H3PO4-induced splitting of the Si–N bond in a water-solvated silicon nitride cluster (Si(NHSiH3)(NH2)2-NH2), associative pathway, 3 additional explicit waters, etchant concentration 1 mol/L by ωB97M-V/SMD//B3LYP-D4 (remark: this method missed its lab check) -> electronic energy of adduct INT3 minus the sum of the electronic energies of the isolated reactants -144.2 kJ/mol, electronic energy of the fourth transition state relative to the separated reactants (Si-O forms) -116.6 kJ/mol, relative electronic energy of intermediate 4 (adduct, separated reactants = 0) -203.3 kJ/mol, electronic energy of the 5th TS (Si-N bond breaks) minus the sum of the electronic energies of the isolated reactants -149.6 kJ/mol, ΔE_elec of the product complex vs. separated reactants -196.3 kJ/mol